Simulation summary

TiBiFeRuO6 (R3) by revPBE (remark: doubtful: it includes the strain energy of another functional's geometry) → energy relative to the composition-weighted average of TiBiRu2O6 and TiBiFe2O6 in their R3 forms -10.67 meV atom⁻¹